{"compound": "Cs3 I1 Te1", "space_group": "No. 161", "method": "DFT (r2SCAN)", "E_f [eV atom⁻¹]": -1.38}
{"compound": "Al1 Li1 S4 Sr2", "space_group": "No. 4", "method": "DFT-PBE", "E_f [eV atom⁻¹]": -1.71}